| compound | case | functional | remark | result |
|---|---|---|---|---|
| Fe_Ga defect near the interface between amorphous Al2O3 and the amorphous InGa3Zn2O8 beneath it | 0.4 Å into the amorphous InGa3Zn2O8 from interface 1, at a site bonded to 4 O | HSE06 | one site in one model; one charge is only metastable; the glass itself may hold the carrier | thermodynamic charge-state transition energy (0/-1) measured from the valence band top of amorphous InGa3Zn2O8 3.26 eV; CTL (0/-1) depth below the a-InGa3Zn2O8 CBM -0.40 eV; thermodynamic charge-state transition energy (0/-1) measured from the valence band top of amorphous Al2O3 3.00 eV; CTL (0/-1) depth below the a-Al2O3 CBM 2.44 eV |
| C on O's site near the interface of amorphous HfO2 on amorphous InGa3Zn2O8 | 0.1 Å into the amorphous HfO2 from interface 1 | r2SCAN | one site in one model; a metastable level in HSE06; includes a wider rearrangement of the stack; its depth differs with its charge; the same calculation in HSE06 missed its lab check | thermodynamic charge-state transition energy (+3/+2) measured from the valence band top of amorphous InGa3Zn2O8 1.62 eV |